Calculated properties

- cubic Y2O3 (Ia-3, no. 206), F dopant on an O site complexed with a Zr dopant on an Y site, charge -1, spin 1/2, on the Y site with 6 O at a mean 2.28 Å, about C1 symmetry, nucleus: Y with 6 O at 2.24 to 2.38 Å, 3.71 Å from the atom with the most spin: r2SCAN on HSE06 geometries (remark: hardly checked against measurements for such a metal; the orbital term is left out, and may be large; the isotropic part lacks core polarization) isotropic HFCC of ⁸⁹Y -18.4 MHz, anisotropic ⁸⁹Y hyperfine parameter b (A∥ = a + 2b) -3.08 MHz